TiWCN (#123) | GGA-PBE | enthalpy of formation -0.59 eV per atom
cubic Laves phase YAl₂ | PBEsol+SOC | average DOS within approximately ±0.2 eV of the Fermi level 0.600 states/eV per atom
TiHfCO (#123) | GGA-PBE | enthalpy of formation -1.71 eV per atom
NaN3 (R-3m), at 9 GPa | GGA-PBEsol (remark: without LO-TO splitting) | highest Γ-point phonon frequency 2357 cm⁻¹
Ni₃Si (#221), under an applied pressure of 6 GPa | r²SCAN (remark: doubtful) | average DOS within approximately ±0.2 eV of the Fermi level 0.455 states/eV per atom
ordered Ta₀.₅Nb₀.₅N (#123) | r²SCAN+SOC (remark: doubtful) | average electron speed at the Fermi level 8.440 10⁵ m/s
TaMo3 (P4/mmm) | revPBE | average electron speed at the Fermi level 6.798 10⁵ m/s
YGaN₂ (#115) | PET-MAD-S 1.6 (machine-learned potential) | Voigt–Reuss–Hill shear modulus 42.75 GPa | Young's modulus (Voigt–Reuss–Hill average) 116.4 GPa | C11 236.6 GPa | C12 69.30 GPa | C13 123.4 GPa | C33 158.0 GPa